When the band of the rock of CH3 bonded to C (mixed with the C-C stretch of CH3 bonded to C; the 3rd highest in wavenumber of 3 such; 2 modes per cell) at the reacting site after the step O-SiMe3* + AlMe2(OiPr) → O-AlMe(OiPr)* + SiMe4 (earlier: SiMe3(NMe2) binds at O-H and loses NMe2 as HNMe2) on α-cristobalite SiO2(101) with a single-silanol density of 4.9 nm⁻² (A_cell = 1.6 nm²) is calculated with r2SCAN+rVV10 (remark: the product may have lower forms), the fraction of the band's vibrational character from the assigned motion is 72 %.

When the band of the umbrella of CH3 bonded to N (mixed with the antisymmetric deformation of CH3 bonded to N; 7 modes per cell) at the reacting site after the step Ti(NMe2)4 → Ti(NMe2)3* + NMe2* on clean Ir(111) (A_cell = 1.0 nm²) is calculated with r2SCAN+rVV10 (remark: the product may have lower forms), the fraction of the band's vibrational character from the assigned motion is 77 %.